Formula, Space group, Functional, Result
Zr2Nb4In3C3, C2/c, r2SCAN, average Bader charge of Zr 1.59 e; average Bader charge of Nb 1.19 e; average Bader charge of In -0.67 e; average Bader charge of C -1.97 e
Y2RhPtAl4, Amm2, r2SCAN, average Bader charge of Y 1.67 e; average Bader charge of Rh -3.69 e; average Bader charge of Pt -3.98 e; average Bader charge of Al 1.08 e
lanthanum magnesium germanide (LaMgGe2), No. 141, r2SCAN, average Bader charge of La 1.43 e; average Bader charge of Mg 1.31 e; average Bader charge of Ge -1.37 e
Y-Mg-Zr compound Y3Mg2Zr2, No. 65, r2SCAN, average Bader charge of Y 0.93 e; average Bader charge of Mg -0.53 e; average Bader charge of Zr -0.87 e
rubidium actinium uranium sulfide (Rb2AcUS4), No. 10, r2SCAN+rVV10, average Bader charge of Rb 0.80 e; average Bader charge of Ac 2.03 e; average Bader charge of U 1.94 e; average Bader charge of S -1.39 e
ZnPdO3, R-3, r2SCAN, average Bader charge of Zn 1.39 e; average Bader charge of Pd 1.50 e; average Bader charge of O -0.96 e
Ca-Pt-Ga-Sn compound CaPt2GaSn, No. 129, r2SCAN, average Bader charge of Ca 1.46 e; average Bader charge of Pt -1.23 e; average Bader charge of Ga 0.50 e; average Bader charge of Sn 0.51 e
In-Ga-Sn compound In4GaSn2, No. 166, r2SCAN, average Bader charge of In 0.14 e; average Bader charge of Ga -0.14 e; average Bader charge of Sn -0.21 e
cesium manganese iodide (Cs2MnI4), No. 11, r2SCAN+U+rVV10, average Bader charge of Cs 0.83 e; average Bader charge of Mn 1.14 e; average Bader charge of I -0.70 e
nickel gallium silicide (Ni5Ga3Si2), No. 63, r2SCAN, average Bader charge of Ni -0.37 e; average Bader charge of Ga 0.38 e; average Bader charge of Si 0.36 e
Zr3NiCuAuAl3, No. 174, r2SCAN, average Bader charge of Zr 1.54 e; average Bader charge of Ni -2.88 e; average Bader charge of Cu -2.09 e; average Bader charge of Au -2.86 e; average Bader charge of Al 1.07 e
Sc-Co compound Sc3Co, No. 71, r2SCAN, average Bader charge of Co -2.54 e
Li4ScPu3Se8, R-3m, r2SCAN, average Bader charge of Li 0.91 e; average Bader charge of Sc 1.82 e; average Bader charge of Pu 1.71 e; average Bader charge of Se -1.32 e
sodium indium chromium chloride (NaIn2CrCl6), No. 14, r2SCAN+U+rVV10, average Bader charge of Na 0.88 e; average Bader charge of In 0.83 e; average Bader charge of Cr 1.68 e; average Bader charge of Cl -0.70 e
C9H11N3O2S, No. 9, r2SCAN+rVV10, average Bader charge of C 0.32 e; average Bader charge of H 0.24 e; average Bader charge of O -1.21 e; average Bader charge of N -1.01 e; average Bader charge of S -0.12 e
gamma-Cu3Sn, -, r2SCAN, average Bader charge of Cu -0.06 e; average Bader charge of Sn 0.19 e